{"formula": "Ba2Cd(BO3)2", "sg": "C2/m", "case": "(11-2) surface, ending in O over O and Ba", "xc": "r²SCAN", "calculated surface band gap [eV]": 3.76}
{"formula": "MgInAlSe₄", "sg": "I4̄, No. 82", "case": "paired Al-on-In and In-on-Al antisites, charge: 0", "xc": "r²SCAN+rVV10", "E_f (close antisite pair) [eV]": 0.11}
{"formula": "cuprite (red copper oxide)", "case": "complex formed by Mg on the Cu site and Cl on the O site", "xc": "r²SCAN", "remark": "Cl_O–Mg_Cu can rearrange into a lower defect; the host may rearrange around Cl_O(-1)", "binding energy (Cl_{O} (q = -1) + Mg_{Cu} (q = 0) -> (Cl_{O}–Mg_{Cu}) (q = -1), positive if bound) [eV]": 0.59}
{"formula": "ordered InAs₀.₈₇₅P₀.₁₂₅", "sg": "F4̄3m, No. 216", "case": "In vacancy, site 16e at 0.13 0.13 0.13, in the growth that favours it most", "xc": "r²SCAN+rVV10 with HSE06 band edges", "formation energy with the Fermi level at midgap [eV]": 2.38}
{"formula": "U₂N₂Se", "sg": "P3̄m1, No. 164", "xc": "r²SCAN", "net magnetization [μB/atom]": 0.00}
{"formula": "sodium ferrate(IV)", "sg": "P1̄, No. 2", "case": "(001) facet, top layer Na, then O", "xc": "r²SCAN+U", "tensile surface stress τ averaged over in-plane directions [N/m]": -0.8}
{"formula": "C₆H₄CsNO₃", "sg": "P2₁/c, No. 14", "case": "F on the O site, site 4e at 0.14 0.49 0.16", "xc": "r²SCAN+rVV10 with HSE06 band edges", "unpaired electron number in the q = +1 state": 0.00, "unpaired electron number in the q = 0 state": 1}
{"formula": "CaZn₁.₂Pt₃.₈", "sg": "P6/mmm, No. 191", "case": "random-alloy phase", "xc": "r²SCAN", "mean nearest-neighbour Zn–Zn distance [Å]": 2.73, "average Zn–Pt nearest-neighbor distance [Å]": 2.61, "mean nearest-neighbour Pt–Pt distance [Å]": 2.70}